Formula; System; Method; Remark; Density [g/cm³]; Effective polar phonon frequency [cm-1]
tetragonal Hf0.5Zr0.5O2 in P42/nmc with non-compensating O vacancies at 1.56% of the O sites; epitaxially strained to the (111) plane of the polar phase at -2% biaxial strain, in its own lowest-energy orientation, single Hf16Zr16O63 SQS; r²SCAN+rVV10; the tetragonal cell is distorted, and is tetragonal only on average; 8.106; 298